Ge(110) with a single hydrogen atom chemisorbed on each first-layer germanium atom, etch step (*Ge)(*GeH)2GeF + HCl(g) → (*Ge)(*GeH)GeClF + *GeH2 (HCl breaking the Ge-Ge chain bond), 1.36 nm² slab model
functional: r²SCAN+rVV10
zero-point energy correction to the barrier relative to the adsorbed reactant: -0.12 eV
ΔE_ZPE of the transition state vs. separated reactants: -0.08 eV
zero-point contribution to the adsorption energy of the reactant: 0.04 eV
ZPE(product) − ZPE(separated reactants): 0.05 eV

CdS in P63mc, slip by 1/3[1-100] on (0001), in the glide set, under 2% tensile biaxial strain in the plane
functional: PBEsol on r²SCAN geometries
remark: not checked against measurements
unstable stacking-fault energy, relaxed only along the normal: 596 mJ/m²
generalized stacking fault energy (GSFE) at the end of the slip path, relaxed only normal to the fault plane: 16.9 mJ/m²